First-principles data

rev-vdW-DF2 gives chlorine loss from adsorbed SiClN(CH3)2 (SiClN(CH3)2* → SiN(CH3)2* + Cl*) on the Ni/Si-terminated NiSi(010) slab with bulk axes b < a < c a Si-Cl distance in the transition state (breaking bond) of 2.38 Å, a magnitude of the transition state's imaginary frequency (rigid slab) of 120 cm-1, a net Bader charge on the adsorbate in the transition state of -0.47 e and a zero-point correction to the forward barrier of -0.04 eV.

rev-vdW-DF2 predicts that the reaction Si2Cl6* → SiCl2SiCl3* + Cl* on Si-terminated tetragonal MoSi2(112) precovered with 6.5 Cl per nm² (1.24 nm² cell) (remark: the saddle has no imaginary mode on a rigid slab; the surface itself rearranges; the layer rearranges into a higher form than its reference, and a lower one may exist; may include a further rebuilding of the surface; the barrier may be too low, as DFT didn't follow the whole path) has a Si-Cl distance in the transition state (breaking bond) of 3.35 Å, a net Bader charge on the adsorbate in the transition state of -0.65 e and a zero-point correction to the forward barrier of -0.03 eV.